CsPd₂As₂ (C2/m, No. 12) / PBEsol / density 6.41 g/cm³ / energy above competing phases -44 meV/atom / states at Fermi level 0.29 per eV per atom
ScHf₄TaO₁₂ (Cmm2, No. 35) / HSE06 / density 8.46 g/cm³ / energy above competing phases 36 meV/atom
Cu18BeO (R3m) / r2SCAN / density 8.45 g/cm³ / energy above competing phases 75 meV/atom / cohesive energy 4.06 eV/atom / states at Fermi level 0.26 per eV per atom
GaVO₃ (P1̄, No. 2) / r2SCAN+U / density 5.15 g/cm³ / energy above competing phases 5 meV/atom